Crystal & Symmetry & Method & Remark & Energy of mixing from SnCo3Ge2 and SiCo3Ge2 in the P6/mmm structure [meV/atom] \\
\hline
SnSiCo$_{6}$Ge$_{4}$ & P6/mmm & DFT-r2SCAN & doubtful: the cell and its end members may not have kept one structure & 23.43 \\